At the SevenNet-0 (machine-learned potential) level, Zn2Hg2SeTe3 [Pmm2, No. 25] shows a Voigt–Reuss–Hill shear modulus of 12.02 GPa and an E_Hill of 32.82 GPa.
According to PBEsol, CsRbMnH6 [F-43m, No. 216] has a Voigt–Reuss–Hill shear modulus of 6.07 GPa, an E_Hill of 15.84 GPa, an elastic constant C11 of 22.08 GPa, an elastic constant C12 of 9.31 GPa, an elastic constant C44 of 5.86 GPa and a largest local spin magnetic moment μ_spin of 3.065 Bohr magnetons.